Calculated properties

Within r²SCAN+D4, a Sb substitutional on Se (next to 2 Hg and 2 Zn) in HgZn2SSe2 (space group Cm) (sublattice concentration 1/12) (remark: doubtful) is found to have a net spin moment of the cell of 0.333 μB and a largest spin moment on one atom of 0.074 μB.
Within BEEF-vdW, a vanadium substitutional on Ti in Zr2TiGeO8 (space group C222) (sublattice concentration 1/4) is found to have a net spin moment of the cell of 0.999 μB and a largest spin moment on one atom of 0.954 μB.